{"compound": "La2RuGa2Ge4", "space_group": "I4/mmm", "method": "DFT (r2SCAN)", "E_f [eV/atom]": -0.57}
{"compound": "Na2Yb(CO3)2F", "space_group": "C2/c", "method": "DFT (r2SCAN)", "E_f [eV/atom]": -2.29}